Computed values

crystal	lab value	theory	remark	result
TiO(201̄) (C2/m)/TaN(101̄0) (P6̄m2) interface	-	r2SCAN+rVV10	-	work of separation 3.38 J/m^2; shortest distance across the interface 2.19 angstrom; work function difference (TiO minus TaN) -2.56 eV
Pa(110) (I4/mmm)/BaCu₂O₂(100) (I4₁/amd) interface	-	r2SCAN+rVV10	-	shortest distance across the interface 2.19 angstrom; interface dipole potential 1.49 eV
P63/mmc Ta2GaC(0001) on P63/mmc MoTe2(0001)	-	r2SCAN+rVV10	this method failed a lab check: work of separation	work of separation 1.66 J/m^2
Fm-3m Au(111) on I4/mmm Sm2O2Te(103)	-	r2SCAN+rVV10	this method failed a lab check: work of separation	work of separation 1.20 J/m^2
amorphous Hf₀.₈Sc₀.₂O₁.₃₈N₀.₃₅/GaN interface	-	r2SCAN with hybrid band edges	a learned potential made the glass; this method failed a lab check: barrier for electrons	ΔEc (Hf₀.₈Sc₀.₂O₁.₃₈N₀.₃₅ relative to GaN) 1.147 eV
Ta₂GaC(0001) (P6₃/mmc)/HgCdTe₂(100) (P4̄m2) [zincblende (110)] interface	-	r2SCAN+rVV10	this method failed a lab check: work of separation	work of separation 2.36 J/m^2
CdSe(100) (F4̄3m)/Cu₂ZnSiTe₄(001) (I4̄2m) heterojunction	-	r2SCAN+rVV10 with HSE06 band edges	-	ΔEv (CdSe relative to Cu₂ZnSiTe₄) -0.54 eV; ΔEc (CdSe relative to Cu₂ZnSiTe₄) -0.02 eV
CoC₂N₂S₂ bilayer	-	r2SCAN+rVV10	this method failed a lab check: normal stiffness	normal stiffness 47.1 GPa/nm
amorphous Ga₀.₈Mg₀.₂O₁.₄/Si interface	-	r2SCAN meta-GGA	a learned potential made the glass; this method failed its lab check	insulator density 4.730 g/cm3; insulator ε∞ 3.344
Pb₃Mo on an amorphous Al₂O₃ substrate	-	r2SCAN meta-GGA	a learned potential made the glass	workfunction of the detached gate metal 3.889 eV; W_sep (unrelaxed) 0.263 J/m^2
RhPb on SiGe(001)	-	r2SCAN meta-GGA	-	interfacial energy σ -1.01 J/m^2
Ir(111) (Fm3̄m)/Al₄C₃(0001) (R3̄m) interface	-	r2SCAN+rVV10	-	shortest distance across the interface 2.31 angstrom; interface dipole potential 2.10 eV
Ga₀.₄₃₇₅Al₀.₅₆₂₅N/Ga₀.₃₁₂₅Al₀.₆₈₇₅N, strained to GaN (0001)	-	HSE06+SOC	this method failed a lab check: barrier for holes	ΔEv (Ga0.4375Al0.5625N relative to Ga0.3125Al0.6875N) 0.039 eV
SrGa₄(112) (I4/mmm)/Sr₂ZnN₂(001) (I4/mmm) interface	-	r2SCAN+rVV10	-	shortest distance across the interface 1.98 angstrom; interface dipole potential 2.61 eV
Ba₂ZnSb₂(010) (Ibam)/Lu₂O₃(100) (Ia3̄) heterojunction	-	r2SCAN+rVV10 with HSE06 band edges	-	ΔEv (Ba₂ZnSb₂ relative to Lu₂O₃) 3.87 eV; ΔEc (Ba₂ZnSb₂ relative to Lu₂O₃) -1.23 eV
AlInAs₂(112) (P4̄m2) [zincblende (110)]/ZnSnAs₂(110) (I4̄2d) heterojunction, coincidence cell 2	-	r2SCAN+rVV10 with dielectric-dependent hybrid r2SCAN band edges	not checked against measurements	ΔEv (AlInAs₂ relative to ZnSnAs₂) -0.34 eV; ΔEc (AlInAs₂ relative to ZnSnAs₂) 0.63 eV
Cu(001)/PbWO₄(101) interface	-	r2SCAN+rVV10	this method failed a lab check: a work of adhesion's change between two substrates	work of separation 0.72 J/m^2; work of adhesion (lesser of the work of separation and twice the metal surface energy) 0.72 J/m^2; wetting angle θ 130 deg
Hf₃Ge₂/c-BN(001) contact	-	r2SCAN meta-GGA	-	interfacial energy σ 2.78 J/m^2
I-42d AgGaSe2(103) on I-42d CuInSe2(103), fit 2	-	r2SCAN+rVV10 with dielectric-dependent hybrid r2SCAN band edges	not checked against measurements	ΔEv (AgGaSe₂ relative to CuInSe₂) -0.46 eV; ΔEc (AgGaSe₂ relative to CuInSe₂) 0.37 eV
Ag₃Sn(100) (Pmmn)/Hf₂S(0001) (P6₃/mmc) interface	-	r2SCAN+rVV10	-	work of separation 2.90 J/m^2; shortest distance across the interface 2.82 angstrom; work function difference (Ag₃Sn minus Hf₂S) 0.03 eV
Ni(111)/CoSi(001) interface	-	r2SCAN+rVV10	this method failed its lab check	work of separation 3.87 J/m^2; work of adhesion (lesser of the work of separation and twice the metal surface energy) 3.87 J/m^2; wetting angle θ 55 deg
Si(110) (Fd3̄m)/LaAlO₃(101̄4) (R3̄c) heterojunction	the interface of Si with LaAlO3 (amorphous): valence band offset 3.2 eV (Si's edge is the higher), conduction band offset 1.8 eV (LaAlO3's edge is the higher, derived from valence band offset with 6.2 eV gap)	r2SCAN+rVV10 with HSE06 band edges	-	ΔEv (Si relative to LaAlO₃) 4.47 eV; ΔEc (Si relative to LaAlO₃) 0.34 eV
CaAg(111) (Cmcm)/InAs(110) (F4̄3m)	-	r2SCAN+rVV10 with HSE06 band edges	this method failed a lab check: a barrier's change between two metals on one substrate	n-type Schottky barrier height -0.49 eV; p-type Schottky barrier height 0.78 eV
amorphous SiO2/largely crystalline HfO2 with an oxide layer of 50% Ca and 50% Y	-	r2SCAN with HSE06's opening	a learned potential made the glass	calculated energy gap of the slab 4.910 eV